First-principles data

| compound | symmetry | case | functional | remark | result |
|---|---|---|---|---|---|
| Mo | Im-3m | Cl(i), minimum-energy configuration, Cl uptake from Cl2 gas | r²SCAN+rVV10 on rescaled r²SCAN geometries | not checked against measurements | heat of solution without zero-point correction 6.08 eV; ΔE_sol (with r2SCAN ZPE correction) 6.14 eV |
| single Co impurity in porous organosilicate glass (SiCOH) with methyl groups numbering two-thirds of the Si atoms | - | q = 0, average of the lowest-energy sites of the cells | DD-PBE0 on r²SCAN geometries | not checked against measurements; the glass is a bond-switching model; this method may prefer other sites | solution energy with a gas-phase Co atom as reference -0.05 eV |
| MoSi2 | I4/mmm | Ti(Mo) | RPBE on r²SCAN geometries | not checked against measurements; may not be converged with the cell's size | E_sol(Ti), μ_Ti = E_bulk(Ti), μ_Mo = E_bulk(Mo) 0.34 eV |
| TiTaN2 | I41/amd | Li(i), atomically ordered alloy | optB86b-vdW on r²SCAN geometries | not checked against measurements | E_sol(Li) vs. bulk Li 3.86 eV |
| TiC | Fm-3m | B(i), B incorporated from B2H6 with loss of H2, at its preferred site coordinated to 4 C and 4 Ti | r²SCAN+rVV10 on rescaled r²SCAN geometries | not checked against measurements | heat of solution without zero-point correction 2.01 eV; ΔE_sol (with r2SCAN ZPE correction) 1.69 eV |
| antimony interstitial in amorphous Al2O3 | - | charge +1, Fermi level at the gap centre, ⟨lowest-energy site⟩ averaged over the simulation cells | DD-PBE0 on r²SCAN geometries | not checked against measurements; a learned potential made the glass | solution energy with a gas-phase Sb atom as reference -0.11 eV |
| scandium interstitial in amorphous SiO2 | - | charge +3, Fermi level at the gap centre, ⟨lowest-energy site⟩ averaged over the simulation cells | r²SCAN+rVV10 on r²SCAN geometries | not checked against measurements; a learned potential made the glass | insertion energy relative to bulk Sc 1.33 eV; solution energy with a gas-phase Sc atom as reference -2.87 eV |
| amorphous phase of HfO2 | - | one H2O molecule, lowest-energy site in one cell, centered 2.1 Å from the nearest atom of the pristine glass, shortest contact H–O 1.33 Å | r²SCAN on r²SCAN+rVV10 geometries | not checked against measurements; a learned potential made the glass; for the intact gas, which may also react with the glass | gas insertion energy E_ins (w.r.t. the free gas, negative for binding) -0.08 eV |
| CuAl2 | I4/mcm | Mg(Cu) | DFT-r2SCAN | not checked against measurements | E_sol(Mg), μ_Mg = E_bulk(Mg), μ_Cu = E_bulk(Cu) 1.76 eV |
| amorphous SiO_x (x = 1.75) in a supercell of composition Si40O70 | - | one Ar atom, lowest-energy site in one cell, centered 3.2 Å from the nearest atom of the pristine glass, shortest contact Ar–O 3.25 Å | rev-vdW-DF2 on r²SCAN+rVV10 geometries | not checked against measurements; the glass is a bond-switching model | gas insertion energy E_ins (w.r.t. the free gas, negative for binding) -0.25 eV |
| ZrB2 | P6/mmm | Ru(B) | DFT-r2SCAN | not checked against measurements; may not be converged with the cell's size | E_sol(Ru), μ_Ru = E_bulk(Ru), μ_B = E_bulk(B) 5.67 eV |
| organosilicate glass (SiCOH) with two methyl groups to three Si (modelled as Si27C18O45H54) | - | one H2 molecule, at one cell's lowest site, centred 2.75 Å from the nearest atom of the undisturbed glass, closest contact H to H 2.59 Å | r²SCAN on r²SCAN+rVV10 geometries | not checked against measurements; the glass is a bond-switching model | gas insertion energy E_ins (w.r.t. the free gas, negative for binding) -0.02 eV |
| OsAl | Pm-3m | bound H–vacancy pair, with the vacancy on the Os site,, H coordinated by 1 Os and 4 Al, vacancy formation energy included, H referenced to H2 gas and removed Os to elemental Os | DFT-r2SCAN | not checked against measurements | heat of solution without zero-point correction 1.31 eV; ZPE-corrected solution energy 1.37 eV |
| molybdenum interstitial in amorphous Ti47N33O20 | - | inserted into the largest voids, then relaxed, average over sites | RPBE on r²SCAN geometries | not checked against measurements; a learned potential made the glass; the glass settled further at some sites | insertion energy relative to bulk Mo 1.61 eV |
| Cu | Fm-3m | I(i), most stable site, I takes a site of Cu and pushes that atom out, I next to 13 Cu, host Cu displaced off the lattice sites, I taken from I2 gas | PBEsol on rescaled r²SCAN geometries | not checked against measurements; the small cell strains the interstitial, raising its energy | heat of solution without zero-point correction 5.89 eV; ΔE_sol (with r2SCAN ZPE correction) 5.91 eV |
| yttrium interstitial in amorphous Si3N4 | - | q = 0, average of the lowest-energy sites of the cells | PBEsol on r²SCAN geometries | not checked against measurements; a learned potential made the glass; the guest binds to a flaw of the glass in some cells; an electronic state is unsure; charge or spin leaves the guest in some cells | insertion energy relative to bulk Y -1.13 eV; solution energy with a gas-phase Y atom as reference -5.74 eV |
| TaC | Fm-3m | Au(C), element-rich limits at μ_i = μ_i(pure element) or where a vacancy formation energy reaches zero, other compounds neglected | optB86b-vdW on r²SCAN geometries | not checked against measurements | solution energy of Au under Ta-rich conditions, relative to bulk Au 4.75 eV; solution energy of Au under C-rich conditions, relative to bulk Au 5.35 eV |
| NiAl | Pm-3m | bound N–vacancy pair, with the vacancy on the Al site,, N neighbors: 2 Ni + 3 Al, one Ni relocated (Ni site → Al site), incl. vacancy formation energy, μ(N) from N2(g), μ(Al) from elemental Al | r²SCAN+rVV10 on rescaled r²SCAN geometries | not checked against measurements | heat of solution without zero-point correction 2.55 eV; ΔE_sol (with r2SCAN ZPE correction) 2.58 eV |
| a-Si:H with 10 at.% H (H12Si108 model) | - | one HCl molecule, lowest-energy interstitial site of one cell, centre 2.2 Å from the nearest pristine host atom, shortest nonbonded contact H···H 2.34 Å | PBE0-D3(BJ) on r²SCAN+rVV10 geometries | not checked against measurements; a learned potential made the glass; for the intact gas, which may also react with the glass | gas insertion energy E_ins (w.r.t. the free gas, negative for binding) -0.06 eV |
| WC | P-6m2 | interstitial Ru | RPBE on r²SCAN geometries | not checked against measurements | E_sol(Ru) vs. bulk Ru 10.53 eV |
| Co | Fm-3m | F(i), ferromagnetic, most stable site, F taken from HF with release of H2 | r²SCAN on rescaled RPBE geometries | not checked against measurements; this functional tends to overestimate metals' moments | heat of solution without zero-point correction 3.65 eV; ZPE-corrected solution energy (ZPE from RPBE) 3.59 eV |
| extra Bi atom in fluorosilicate glass (SiOF) with 7% F | - | charge +2, Fermi level at the gap centre, ⟨lowest-energy site⟩ averaged over the simulation cells | DFT-r2SCAN | not checked against measurements; the glass is a bond-switching model | insertion energy relative to bulk Bi 4.30 eV; solution energy with a gas-phase Bi atom as reference 2.02 eV |
| phosphosilicate glass (PSG) with P:Si = 1:8 (Si32P4O74 model) | - | one Ne atom, lowest-energy site in one cell, centered 2.96 Å from the nearest atom of the pristine glass, shortest contact Ne–O 2.96 Å | PBE0-D3(BJ) on r²SCAN+rVV10 geometries | not checked against measurements; the glass is a bond-switching model | gas insertion energy E_ins (w.r.t. the free gas, negative for binding) -0.09 eV |
| RuSi | Pm-3m | O(i), minimum-energy configuration, O uptake from O2 gas | RPBE on rescaled r²SCAN geometries | not checked against measurements | heat of solution without zero-point correction 1.99 eV; ΔE_sol (with r2SCAN ZPE correction) 2.02 eV |
| molybdenum interstitial in amorphous HfSiO4 | - | charge +4, Fermi level at the gap centre, ⟨lowest-energy site⟩ averaged over the simulation cells | r²SCAN+rVV10 on r²SCAN geometries | not checked against measurements; a learned potential made the glass | insertion energy relative to bulk Mo 3.41 eV; solution energy with a gas-phase Mo atom as reference -2.58 eV |
| ScAl | Pm-3m | interstitial F, most stable site, F next to 2 Al and 4 Sc, F taken from HF with release of H2 | DFT-r2SCAN | not checked against measurements | heat of solution without zero-point correction -0.30 eV; ZPE-corrected solution energy -0.38 eV |
| interstitial Ru in amorphous SiOCN containing 11% H | - | charge +3, Fermi level at the gap centre, ⟨lowest-energy site⟩ averaged over the simulation cells | r²SCAN+rVV10 on r²SCAN geometries | not checked against measurements; the glass is a bond-switching model | insertion energy relative to bulk Ru 9.28 eV; solution energy with a gas-phase Ru atom as reference 2.61 eV |
| single Ru impurity in porous organosilicate glass (SiCOH) with methyl groups numbering two-thirds of the Si atoms | - | charge +1, Fermi level at the gap centre, ⟨lowest-energy site⟩ averaged over the simulation cells | r²SCAN+rVV10 on r²SCAN geometries | not checked against measurements; the glass is a bond-switching model | insertion energy relative to bulk Ru 5.02 eV; solution energy with a gas-phase Ru atom as reference -1.65 eV |
| Ni3Si | Pm-3m | bound O–vacancy pair, with the vacancy on the Si site,, relative to the defect-free crystal, O adjacent to 4 Ni, H2O as O source and H2 as by-product, pure Si as reservoir for the removed Si | PBEsol on rescaled r²SCAN geometries | not checked against measurements | heat of solution without zero-point correction 6.23 eV; ΔE_sol (with r2SCAN ZPE correction) 6.00 eV |
| an extra Ru atom in organosilicate glass (SiCOH) with one methyl group to each Si | - | charge 0, mean over cells' lowest sites | DD-PBE0 on r²SCAN geometries | not checked against measurements; the glass is a bond-switching model | solution energy with a gas-phase Ru atom as reference -0.47 eV |
| amorphous phase of TiO2 | - | one Ne atom, lowest-energy site in one cell, centered 2.39 Å from the nearest atom of the pristine glass, shortest contact Ne–O 2.51 Å | r²SCAN+rVV10 | not checked against measurements; a learned potential made the glass | gas insertion energy E_ins (w.r.t. the free gas, negative for binding) 0.16 eV; ZPE term in the dissolution energy 0.03 eV |
| interstitial Ge atom in amorphous hydrogenated silicon nitride, a-SiN:H, containing 20 at.% H | - | charge +2, Fermi level at the gap centre, ⟨lowest-energy site⟩ averaged over the simulation cells | r²SCAN+rVV10 on r²SCAN geometries | not checked against measurements; the glass is a bond-switching model; the guest binds to a flaw of the glass in some cells | insertion energy relative to bulk Ge 3.01 eV; solution energy with a gas-phase Ge atom as reference -1.05 eV |